DFT results

HfNbC2 (R-3m)
functional: AM05
N(E) within ~0.4 eV of EF: 0.309 states/eV per atom

La2Pt3AuSi4 (C2), Al at the Si position (Al_Si) (site 1 of 2), substituted fraction x = 1/12
functional: r2SCAN+D3(BJ)
N(E) within ~0.4 eV of EF: 0.370 states/eV per atom

TaSnS4 (P2/m), neutral Sn self-interstitial (Sn_i), 24 atoms per supercell
functional: optB88-vdW
N(E) within ~0.4 eV of EF: 0.319 states/eV per atom

PtAu (P4/mmm)
functional: PW91
remark: doubtful
N(E) within ~0.4 eV of EF: 0.797 states/eV per atom

WTi3C4 (R-3m)
functional: rVV10
N(E) within ~0.4 eV of EF: 0.288 states/eV per atom

LiCdC12 (P6/mmm), Pb substituting for Cd, 1 in 4
functional: DFT-PBEsol
N(E) within ~0.4 eV of EF: 0.214 states/eV per atom

Ti2ZrVGe2Si6 (C222)
functional: DFT-PBEsol
N(E) within ~0.4 eV of EF: 0.346 states/eV per atom
excess enthalpy over a mechanical mixture of C222 TiVGeSi3 and C222 TiZrGeSi3: 11.29 meV/atom

HfNb2MnP2 (Pmn21)
functional: DFT-PBEsol
N(E) within ~0.4 eV of EF: 0.601 states/eV per atom
spin polarisation of the electronic states near the Fermi level: 1.71 %
max. atomic spin moment ms: 1.882 Bohr magnetons